## Ti9Fe2Ru18B8 (P4/mbm), 99Ru Mössbauer spectrum
r²SCAN results
mean IS (vs. metallic Ru): -0.12 mm/s

## monoclinic CoIr$_{3}$Ru$_{2}$ (P2$_{1}$/m, monoclinic), 99Ru Mössbauer effect
r²SCAN results
mean IS (vs. metallic Ru): -0.09 mm/s

## orthorhombic Hf$_{4}$RhRu$_{3}$ (Pmmm, orthorhombic), 99Ru Mössbauer effect
r²SCAN results
mean IS (vs. metallic Ru): -0.11 mm/s

## tetragonal Ru$_{4}$Y$_{5}$Zn (P4/mmm, tetragonal), 99Ru Mössbauer effect
r²SCAN results
mean IS (vs. metallic Ru): -0.17 mm/s